Compound; Case; Method; Remark; Result
low-density non-crystalline InGaZnO4 (mass density 5.24 g/cm³); "O atom (bonded to 1 In, 1 Ga and 1 Zn; to 2 In, 1 Ga and 1 Zn without the defect; 3.01 Å from the defect) at interstitial H (charge +1; as a hydroxyl; nearest metals Ga at 2.4 Å, Zn at 2.5 Å, In at 2.9 Å, Zn at 2.9 Å and Zn at 3.0 Å)"; r²SCAN; "such values missed their lab check; a learned potential made the glass; includes a lasting rearrangement of the glass"; "NQCC C_Q for ¹⁷O 2.97 MHz; asymmetry parameter of the nuclear quadrupole interaction 0.81"
amorphous Ga-Zn oxide (Ga:Zn = 1:1); "O atom (bonded to 2 Ga and 1 Zn; 2.13 Å from the defect) at an O vacancy holding two H (charge +2; as one H on metal and a hydroxyl; the missing O was bonded to 2 Ga and 2 Zn; nearest metals Ga at 1.8 Å, Zn at 2.6 Å, Zn at 2.9 Å, Ga at 3.0 Å and Zn at 3.1 Å)"; LAK on r²SCAN geometries; "such values missed their lab check; a learned potential made the glass"; NQCC C_Q for ¹⁷O 3.83 MHz
amorphous indium gallium zinc oxide with an atomic ratio of In:Ga:Zn = 1:1:2; "O atom (bonded to 1 In, 1 Ga and 1 Zn; 2.69 Å from the defect) at interstitial H (charge +1; as a hydroxyl; nearest metals Zn at 2.3 Å, Zn at 2.5 Å, Ga at 2.5 Å, In at 2.9 Å and Ga at 3.0 Å)"; HSE06 on r²SCAN geometries; "such values missed their lab check; a learned potential made the glass; the sign means little, as η is near 1"; NQCC C_Q for ¹⁷O -4.47 MHz
amorphous indium gallium zinc oxide with an atomic ratio of In:Ga:Zn = 2:1:2; "O atom (bonded to 2 In and 2 Zn; 3.59 Å from the defect) at interstitial H (charge -1; as a hydroxyl; nearest metals Zn at 2.6 Å, In at 2.7 Å, In at 2.7 Å, In at 2.8 Å and Zn at 3.0 Å)"; HSE06 on r²SCAN geometries; "such values missed their lab check; a learned potential made the glass; metals trap two of the electrons, and in HSE06 such forms are almost never as stable as charge +1; includes a lasting rearrangement of the glass"; NQCC C_Q for ¹⁷O -2.34 MHz
amorphous indium gallium zinc oxide with an atomic ratio of In:Ga:Zn = 5:1:3; "O atom (bonded to 4 In; 3.50 Å from the defect) at an O vacancy (charge 0; the missing O was bonded to 4 In; nearest metals In at 1.8 Å, In at 2.2 Å, In at 2.3 Å, In at 2.5 Å and In at 3.7 Å)"; LAK on r²SCAN geometries; "such values missed their lab check; a learned potential made the glass"; NQCC C_Q for ¹⁷O -0.42 MHz
amorphous In-Ga-Zn oxide (In:Ga:Zn = 4:2:3); "O atom (neighbours Zn at 1.99 Å (which has 5 O), In at 2.01 Å (4 O), In at 2.07 Å (5 O); 2.66 Å from the defect) at an O vacancy holding one H (charge +1; as H on metal; the missing O was bonded to 2 In and 1 Ga; nearest metals Ga at 1.6 Å, In at 2.1 Å, In at 2.9 Å, In at 3.1 Å and Ga at 3.2 Å)"; LAK on r²SCAN geometries; "such values missed their lab check; a learned potential made the glass; the sign means little, as η is near 1"; "NQCC C_Q for ¹⁷O 5.12 MHz; asymmetry parameter of the nuclear quadrupole interaction 0.88"
amorphous In-Ga oxide (In:Ga = 3:1); "O atom (bonded to 2 In and 2 Ga; 2.63 Å from the defect) at interstitial H (charge -1; as a hydroxyl; nearest metals In at 2.6 Å, In at 2.6 Å, In at 2.7 Å, Ga at 2.8 Å and Ga at 2.9 Å)"; LAK on r²SCAN geometries; "such values missed their lab check; a learned potential made the glass; it may ionize in a larger cell; metals trap two of the electrons, and in HSE06 such forms are almost never as stable as charge +1"; NQCC C_Q for ¹⁷O -2.66 MHz
amorphous In-Ga-Zn oxide (In:Ga:Zn = 1:1:4); O atom (bonded to 1 In, 1 Ga and 1 Zn at 1.82 to 2.21 Å), defect-free, quenched sample 2; r²SCAN with semicore states; "such values missed their lab check; a learned potential made the glass"; NQCC C_Q for ¹⁷O 5.27 MHz
amorphous indium gallium zinc oxide with an atomic ratio of In:Ga:Zn = 4:1:1; "O atom (bonded to 1 In, 1 Ga and 1 Zn; to 2 In, 1 Ga and 1 Zn without the defect; 3.15 Å from the defect) at an O vacancy (charge 0; the missing O was bonded to 2 In, 1 Ga and 1 Zn; nearest metals Ga at 1.3 Å, In at 2.0 Å, In at 2.4 Å, Zn at 2.5 Å and In at 3.5 Å)"; HSE06 on r²SCAN geometries; "such values missed their lab check; a learned potential made the glass"; NQCC C_Q for ¹⁷O 4.08 MHz
amorphous indium gallium zinc oxide with an atomic ratio of In:Ga:Zn = 2:1:1; "O atom (bonded to 2 In and 1 Zn; 3.09 Å from the defect) at interstitial H (charge -1; as H on metal; nearest metals Ga at 1.6 Å, Zn at 2.4 Å, In at 2.7 Å, In at 3.3 Å and In at 3.3 Å)"; LAK on r²SCAN geometries; "such values missed their lab check; a learned potential made the glass; usually not the lowest form at this charge"; NQCC C_Q for ¹⁷O 4.99 MHz
non-crystalline Ga-Zn oxide of metal composition Ga:Zn = 1:5; "O atom (bonded to 2 Ga and 1 Zn; 3.82 Å from the defect) at an O vacancy (charge 0; the missing O was bonded to 4 Zn; nearest metals Zn at 1.5 Å, Zn at 1.6 Å, Zn at 2.3 Å, Zn at 2.4 Å and Zn at 3.6 Å)"; LAK on r²SCAN geometries; "such values missed their lab check; a learned potential made the glass"; NQCC C_Q for ¹⁷O 4.91 MHz
amorphous In-Ga-Zn oxide (In:Ga:Zn = 10:1:1); "O atom (bonded to 3 In; 3.71 Å from the defect) at an O vacancy (charge 0; the missing O was bonded to 3 In; nearest metals In at 1.8 Å, In at 1.8 Å, In at 3.0 Å, In at 3.2 Å and In at 3.5 Å)"; LAK on r²SCAN geometries; "such values missed their lab check; a learned potential made the glass"; NQCC C_Q for ¹⁷O 3.79 MHz
amorphous indium gallium zinc oxide with an atomic ratio of In:Ga:Zn = 3:2:1; "O atom (bonded to 3 In and 1 Zn; 3.00 Å from the defect) at an O vacancy holding one H (charge +1; as H on metal; the missing O was bonded to 2 In and 2 Ga; nearest metals In at 2.0 Å, Ga at 2.3 Å, In at 2.3 Å, Ga at 2.4 Å and In at 2.9 Å)"; HSE06 on r²SCAN geometries; "such values missed their lab check; a learned potential made the glass"; NQCC C_Q for ¹⁷O -2.82 MHz
amorphous In-Ga-Zn oxide (In:Ga:Zn = 5:1:6); "O atom (bonded to 2 In and 1 Zn; 3.10 Å from the defect) at an O vacancy (charge 0; the missing O was bonded to 1 In, 1 Ga and 2 Zn; nearest metals Ga at 1.7 Å, In at 1.8 Å, Zn at 1.9 Å, Zn at 2.8 Å and Zn at 2.9 Å)"; LAK on r²SCAN geometries; "such values missed their lab check; a learned potential made the glass"; NQCC C_Q for ¹⁷O 4.50 MHz
amorphous In-Ga-Zn oxide (In:Ga:Zn = 1:3:2); O atom (bonded to 2 Ga and 1 Zn at 1.79 to 2.24 Å), defect-free, quenched sample 3; LAK on r²SCAN geometries; "such values missed their lab check; a learned potential made the glass; the sign means little, as η is near 1"; NQCC C_Q for ¹⁷O -5.19 MHz
non-crystalline In-Ga oxide of metal composition In:Ga = 1:5; "O atom (bonded to 3 Ga; 2.87 Å from the defect) at an O vacancy (charge 0; the missing O was bonded to 4 Ga; nearest metals Ga at 1.3 Å, Ga at 1.6 Å, Ga at 2.3 Å, Ga at 2.3 Å and Ga at 3.4 Å)"; r²SCAN; "such values missed their lab check; a learned potential made the glass"; "NQCC C_Q for ¹⁷O 4.88 MHz; asymmetry parameter of the nuclear quadrupole interaction 0.38"
amorphous indium gallium zinc oxide with an atomic ratio of In:Ga:Zn = 1:3:6; "O atom (bonded to 1 Ga and 2 Zn; 3.31 Å from the defect) at interstitial H (charge -1; as H on metal; nearest metals Ga at 1.6 Å, Zn at 2.1 Å, In at 2.7 Å, Zn at 3.2 Å and Ga at 3.3 Å)"; r²SCAN; "such values missed their lab check; a learned potential made the glass; usually not the lowest form at this charge; includes a lasting rearrangement of the glass"; "NQCC C_Q for ¹⁷O 3.92 MHz; asymmetry parameter of the nuclear quadrupole interaction 0.89"
amorphous Ga-Zn oxide (Ga:Zn = 2:1); "O atom (bonded to 2 Ga and 1 Zn; 3.31 Å from the defect) at interstitial H (charge -1; as a hydroxyl; nearest metals Ga at 2.4 Å, Zn at 2.4 Å, Ga at 2.7 Å, Ga at 2.9 Å and Ga at 2.9 Å)"; r²SCAN; "such values missed their lab check; a learned potential made the glass; metals trap two of the electrons, and in HSE06 such forms are almost never as stable as charge +1; includes a lasting rearrangement of the glass"; "NQCC C_Q for ¹⁷O 5.68 MHz; asymmetry parameter of the nuclear quadrupole interaction 0.59"
amorphous In-Ga-Zn oxide (In:Ga:Zn = 3:1:1); "O atom (bonded to 4 In and 1 Ga; to 3 In and 1 Ga without the defect; 2.93 Å from the defect) at interstitial H (charge -1; as H on metal; nearest metals In at 1.8 Å, Ga at 1.8 Å, In at 3.1 Å, Ga at 3.1 Å and In at 3.4 Å)"; HSE06 on r²SCAN geometries; "such values missed their lab check; a learned potential made the glass; usually not the lowest form at this charge"; NQCC C_Q for ¹⁷O 0.81 MHz
non-crystalline In-Zn oxide of metal composition In:Zn = 1:3; O atom (bonded to 3 Zn at 1.88 to 1.96 Å), no defects, quench #1; LAK on r²SCAN geometries; "such values missed their lab check; a learned potential made the glass; the sign means little, as η is near 1"; NQCC C_Q for ¹⁷O -3.58 MHz
amorphous In-Ga-Zn oxide (In:Ga:Zn = 2:1:3); "O atom (bonded to 1 In, 1 Ga and 1 Zn; 3.60 Å from the defect) at an O vacancy (charge +2; the missing O was bonded to 2 In, 1 Ga and 1 Zn; nearest metals In at 2.4 Å, In at 2.5 Å, Zn at 2.6 Å, Ga at 2.8 Å and Zn at 2.9 Å)"; LAK on r²SCAN geometries; "such values missed their lab check; a learned potential made the glass"; NQCC C_Q for ¹⁷O 4.06 MHz
non-crystalline In-Zn oxide of metal composition In:Zn = 1:1; "O atom (bonded to 3 In and 1 Zn; to 2 In and 1 Zn without the defect; 3.03 Å from the defect) at interstitial H (charge -1; as a hydroxyl; nearest metals In at 2.6 Å, In at 2.6 Å, Zn at 2.7 Å, In at 2.7 Å and In at 2.9 Å)"; HSE06 on r²SCAN geometries; "such values missed their lab check; a learned potential made the glass; it may ionize in a larger cell; metals trap two of the electrons, and in HSE06 such forms are almost never as stable as charge +1"; NQCC C_Q for ¹⁷O 1.96 MHz
amorphous indium gallium zinc oxide with an atomic ratio of In:Ga:Zn = 3:1:2; "O atom (bonded to 1 Ga and 3 Zn; 3.95 Å from the defect) at interstitial H (charge -1; as a hydroxyl; nearest metals Zn at 2.3 Å, Zn at 2.5 Å, In at 2.6 Å, In at 2.6 Å and In at 2.9 Å)"; LAK on r²SCAN geometries; "such values missed their lab check; a learned potential made the glass; it may ionize in a larger cell; metals trap two of the electrons, and in HSE06 such forms are almost never as stable as charge +1"; NQCC C_Q for ¹⁷O 1.08 MHz
amorphous indium gallium zinc oxide with an atomic ratio of In:Ga:Zn = 2:2:1; "O atom (bonded to 1 In and 2 Ga; 2.93 Å from the defect) at interstitial H (charge -1; as H on metal; nearest metals Ga at 1.6 Å, In at 2.7 Å, Zn at 2.8 Å, In at 3.1 Å and Ga at 3.5 Å)"; LAK on r²SCAN geometries; "such values missed their lab check; a learned potential made the glass; usually not the lowest form at this charge; includes a lasting rearrangement of the glass"; NQCC C_Q for ¹⁷O 3.65 MHz